First-principles data

1. orthorhombic Sr-Pd-Pt-Sn compound Sr2PdPtSn6 in Amm2: LAK (remark: doubtful: it includes the strain energy of another functional's geometry) excess enthalpy over a mechanical mixture of I4mm SrPdSn3 and I4mm SrPtSn3 1.309 meV atom⁻¹